1. MgZrNb2O8 (P2), neutral Nb vacancy (site 2 of 2), 48-atom cell, from the pure elements: DFT-PBEsol formation energy 17.78 eV
2. Hf5ZrN6 (Cm), neutral C interstitial, 36-atom cell, from the pure elements: DFT (r2SCAN) formation energy 4.63 eV
3. tetragonal Zr2Nb2CN (P4mm), neutral Zr vacancy (V_Zr) (next to 1 N), 24-atom supercell, referenced to the pure elements: DFT (r2SCAN) formation energy 2.94 eV
4. orthorhombic ordered AlP0.75As0.25 (Pmm2), neutral Al vacancy (V_Al) (next to 4 P), 32-atom supercell, referenced to the pure elements: r2SCAN+D4 (remark: doubtful: it includes the strain energy of another functional's geometry) formation energy 5.53 eV
5. triclinic ordered GeS0.375Se0.625 (P1), neutral native Ge interstitial (Ge_i), 32-atom supercell, referenced to the pure elements: hybrid DFT (HSE06) (remark: doubtful: it includes the strain energy of another functional's geometry) formation energy 2.28 eV
6. CaCuZnAl (R3m), neutral Ca vacancy, 32-atom cell, from the pure elements: DFT (LDA) (remark: doubtful: it includes the strain energy of another functional's geometry) formation energy 3.12 eV
7. triclinic BaAs2Te2Se6 (P-1), neutral Se vacancy (V_Se) (next to 2 As), 33-atom supercell, referenced to the pure elements: rev-vdW-DF2 (remark: doubtful: it includes the strain energy of another functional's geometry) formation energy 1.09 eV
8. tetragonal SrTiPd6 (P4/mmm), neutral Pd vacancy (V_Pd) (next to 8 Pd and 4 Sr), 32-atom supercell, referenced to the pure elements: r2SCAN+SOC (remark: doubtful: it includes the strain energy of another functional's geometry) formation energy 0.54 eV
9. monoclinic Ta5W2VC8 (Cm), neutral Ta vacancy (Vac_Ta) (site 1 of 5), 48-atom supercell, referenced to the pure elements: PET-MAD-S 1.6 (machine-learned potential) formation energy 3.74 eV
10. CdAt2, neutral Cd vacancy (V_Cd) in a sheet, 36-site supercell, μ_At at the At-rich limit: DFT-PBEsol (remark: doubtful) formation energy 1.13 eV
11. rhombohedral Sc2PBi (R3m), neutral P-on-Bi antisite (P_Bi), 28-atom supercell, referenced to the pure elements: PET-OMat-S (machine-learned potential) formation energy -0.22 eV
12. rhombohedral Sc4Pt2PdCu (R-3m), neutral Pd vacancy (V_Pd), 32-atom supercell, referenced to the pure elements: DFT-PBEsol formation energy 1.87 eV